First-principles data

r²SCAN+rVV10 gives amorphous Se0.73Ge0.16As0.11 (remark: a learned potential made the glass) a density ρ of 4.28 g/cm^3. r²SCAN+rVV10 predicts that amorphous Te0.38Se0.37Sb0.25 (remark: a learned potential made the glass; its conductivities tend to be high) has a Cahill-Pohl minimum thermal conductivity at room temperature of 0.24 W/(m·K), a Cahill–Pohl κ_min(T → ∞) of 0.25 W/(m·K), a speed of sound (longitudinal) of 2.22 km/s and a vT of 1.18 km/s. r²SCAN with HSE06's shift gives amorphous Hf0.62Al0.23Si0.15Ox (remark: a learned potential made the glass) a calculated Tauc-plot optical bandgap of 5.709 eV and an index of refraction at 633 nm of 1.939. HSE06 gives Gd_Y in amorphous yttrium-oxygen (40 at.% Y and 60 at.% O) (remark: this method failed its lab check; a learned potential made the glass) a std. dev. of the +1/0 charge transition level (above VBM, over sites) of 0.21 eV. r²SCAN gives amorphous calcium-aluminum (80 at.% Ca and 20 at.% Al) (remark: a learned potential made the glass; this method failed its lab check) a total thermal conductivity k (600 K) of 12.1 W/(m·K). HSE06 predicts that Al_i in amorphous titanium-oxygen (33.3 at.% Ti and 66.7 at.% O) (remark: this method failed its lab check; a learned potential made the glass; the carrier often lies away from the defect) has a std. dev. of the +3/+2 charge transition level (above VBM, over sites) of 0.12 eV and a std. dev. of the +2/+1 charge transition level (above VBM, over sites) of 0.02 eV. r²SCAN with HSE06's shift gives amorphous Si0.77Al0.15Na0.08Ox (remark: a learned potential made the glass) a calculated Tauc-plot optical bandgap of 7.075 eV and an index of refraction at 633 nm of 1.475. r²SCAN with HSE06's shift gives amorphous Hf34Al31Si29La6 oxynitride with 13% N (remark: a learned potential made the glass) a calculated Tauc-plot optical bandgap of 5.053 eV and an index of refraction at 633 nm of 1.870.